{"formula": "Al3Ni", "sg": "Pnma", "case": "stoichiometric crystal", "xc": "RPBE + transition-state theory with r2SCAN vibrations", "remark": "the same calculation in r2SCAN missed its lab check on diffusion in compounds; leaves out a mechanism that could be faster; a lower path may exist", "Arrhenius activation energy of the c-axis mass-transport diffusion coefficient of Al (not the tracer coefficient) at 300 °C [eV]": 1.71, "log₁₀(Dc / cm² s⁻¹) for net Al transport at 100 °C (non-tracer)": -24.3, "log₁₀(Dc / cm² s⁻¹) for net Al transport at 300 °C (non-tracer)": -16.3, "log₁₀(Dc / cm² s⁻¹) for net Al transport at 400 °C (non-tracer)": -14.0}
{"formula": "gallium-doped zinc blende Al0.83Sc0.17N, 50 at.% on the cation sublattice", "case": "stress-free, one quasi-random Ga24Al16Sc8N48 cell", "xc": "HSE06 on r2SCAN+rVV10 geometries", "remark": "not checked against measurements", "valence band offset relative to the wurtzite phase (anion-aligned) [eV]": -0.15, "shift of the conduction band minimum from its wurtzite-phase value, referenced to the anions [eV]": -0.19}
{"formula": "ordered Hf0.5Zr0.5O2", "sg": "Cmmm", "case": "H interstitial (H_i)", "xc": "hybrid DFT (HSE06)", "r_min(H–O), charge state q = +1 [angstrom]": 0.98, "r_min(H–Hf), charge state q = -1 [angstrom]": 1.93}
{"formula": "the gas-phase reaction GaH2(NHtBu) → GaH2(NH2) + Me2C=CH2", "xc": "CCSD(T)//PBE0-D3(BJ)", "remark": "not checked against measurements", "enthalpy of activation, ΔH‡, at T = 298 K for one step [kJ/mol]": 310.7}
{"formula": "amorphous Ta2O5 with 4.7 OH per nm²", "case": "surface O atom (bonded to 2 Ta, and to Hf of the adsorbate; 1.9 Å below the adsorbate-free surface's top heavy atom) beside the adsorbed product of the step O-HfCl3* + H2O → O-HfCl2(OH)* + HCl (earlier: HfCl4 binds at O-H and loses Cl as HCl), coverage 0.79 per nm²", "xc": "r2SCAN on r2SCAN+rVV10 geometries", "remark": "one small patch, and a learned potential made the glass; the surface is metastable, as it has a lower form; the product may have lower forms", "Bader charge on O in the ground state [e]": -1.26, "q_Bader(O) with the core hole (hole charge included) [e]": -0.78}
{"formula": "Ru", "sg": "P63/mmc", "case": "free-standing 0.27 nm thick (11-20) film, 2 atomic layers, 300 K, current along [1-100]", "xc": "DFT (r2SCAN)", "remark": "not checked against measurements; magnetic here, unlike the bulk, perhaps spuriously; functionals differ widely on its moments", "conductance per unit width in the ballistic limit (Fermi energy shifted by -0.2 eV) [G₀/nm]": 3.48, "conductance per unit width in the ballistic limit (Fermi energy shifted by -0.1 eV) [G₀/nm]": 3.52, "conductance per unit width in the ballistic limit (Fermi energy shifted by +0.1 eV) [G₀/nm]": 3.94, "conductance per unit width in the ballistic limit (Fermi energy shifted by +0.2 eV) [G₀/nm]": 4.66}
{"formula": "the aqueous cleavage of the Si-O bond of Si(OSiH3)3-OH (a cluster model of SiO2) by F⁻ with NH4⁺", "case": "3 further explicit waters, etchant at 1 mol/L, its parts already together, an alternative to the lowest path found, associative path", "xc": "LC-ωPBE-D3(BJ)/SMD//B3LYP-D4", "remark": "this method missed its lab check", "Gibbs energy of activation at 25 °C taken as the largest increase from the reactants or any preceding minimum [kJ/mol]": 79.2}
{"formula": "quartz (silicon(IV) oxide)", "sg": "P3221", "case": "Ir interstitial (Ir_i), net spin 0 μB at charge -1 and 1 μB at charge -2, in a metastable form at charge -1", "xc": "DD-r2SCAN", "mass-weighted lattice relaxation ΔQ between the -1 and -2 charge states [amu^½ Å]": 5.05, "maximum ionic displacement between the -1 and -2 charge states [angstrom]": 0.34}
{"formula": "Mg-substituted m-phase ZrO2 (P21/c) with a Mg cation fraction of 9.38% and a compensating O-vacancy fraction of 4.69%", "case": "stress-free, one quasi-random Zr29Mg3O61 cell", "xc": "r2SCAN+rVV10", "remark": "not checked against measurements", "Hill bulk modulus, BH [GPa]": 180, "VRH shear modulus [GPa]": 83}
{"formula": "GaAl7N8", "sg": "Cm", "case": "W on Ga's site, an ordered alloy", "xc": "DFT (r2SCAN)", "remark": "the spin is unsure", "W local moment for q = +1 (PAW sphere) [μB]": 1.56, "W local moment for q = -2 (PAW sphere) [μB]": 2.89}
{"formula": "COOH on a NiSi(010) surface terminated by both Ni and Si atoms (indexed with b < a < c)", "xc": "rev-vdW-DF2", "shortest adsorbate-to-substrate O–Si bond distance [angstrom]": 1.76, "shortest adsorbate-to-substrate C–Ni bond distance [angstrom]": 1.90, "length of the longest O-C bond within the adsorbed species [angstrom]": 1.33, "intramolecular O–H bond length of the adsorbed species [angstrom]": 0.98}
{"formula": "amorphous ternary oxide containing indium and zinc in a mole ratio of 1 to 3", "case": "O vacancy (charge +1; the missing O was bonded to 1 In and 3 Zn; nearest metals Zn at 1.9 Å, Zn at 2.0 Å, Zn at 2.4 Å, In at 2.6 Å and Zn at 3.1 Å)", "xc": "hybrid DFT (HSE06)", "remark": "not checked against measurements; a learned potential made the glass; it may ionize in a larger cell", "energy above the average of the two neighbouring charge states (positive values indicate a form that is never stable) [eV]": 0.43}